Computed values

Compound	Symmetry	Theory	V/N [Å^3/atom]
Mg2ScNi3	P4/mmm	DFT-PBEsol	14.2